Calculations on AlB2N3 (I-4m2) (+1% biaxial strain in the (100) plane, other dimensions held) with DFT (PBEsol) (remark: doubtful) yield a hole effective mass (harmonic mean over directions) of 0.780 m0.

With DFT (PBEsol), we obtain for Ru2Pt (P-3m1) an electron-phonon resistivity at 300 K of 9.5 μΩ·cm.

With r2SCAN meta-GGA, we obtain for delta-WC (-2.4% uniaxial strain parallel to [0001]) an electron-phonon resistivity at 300 K of 11.4 μΩ·cm. Experiment gives unstrained WC (δ-WC, hexagonal, P-6m2) a resistivity of 20 μΩ cm.

With GFN1-xTB (tight binding), we obtain for InAlP2 (P-4m2) a volume of 23.8 Å³/atom.